Crystal  Space group  Case  Method  Remark  Result
α-GeSe  Pnma  sheet, 1 layer  PET-MAD-S 1.6 (machine-learned potential)  doubtful: it includes the strain energy of another functional's geometry  ΔHf -0.12 eV/atom
copper iron selenide  P3m1, No. 156  -  DFT (PBE)  -  ΔHf -0.10 eV/atom
ScGaO3(100)  C2/m, No. 12  18.8 Å film  DFT-LDA  -  electron affinity 3.44 eV
WSSe  P-3m1, No. 164  P replacing Se, 1 in 8  rev-vdW-DF2  -  ΔE_sub 1.10 eV
GeSi2N4  Cc, No. 9  neutral missing Ge atom, 28-atom cell  DFT (PBE)  -  mean outward relaxation of the nearest neighbours around the defect 0.015 Å; displacement d_max of the most displaced host atom 0.100 Å
α-Sr2VO4(001)  -  6.3 Å film  HSE06 hybrid DFT  -  highest spin moment of any atom 0.806 μ_B
Cu2GeSe4  I-42m, No. 121  -  DFT-LDA  -  density of states within about 0.2 eV of the Fermi energy 0.726 states/eV per atom
BiRuO3  R3c, No. 161  -  DFT (PBE)  doubtful  density of states within about 0.4 eV of the Fermi energy 0.569 states/eV per atom